We ran ωB97M-V/SMD//B3LYP-D4 with no outer waters on the uncharged aqueous species [Pt(NO3)(OH)3(H2O)2] (octahedral, singlet, ligand bound by 1 O; ligand, in any protonation state: nitrate) and found that its Wiberg index of the platinum–oxygen bond to the ligand is 0.30, its minimum platinum–hydroxide Wiberg bond index is 0.59, its maximum Pt–OH Wiberg bond index is 0.62 and its Pt–O(H2O) WBI is 0.27.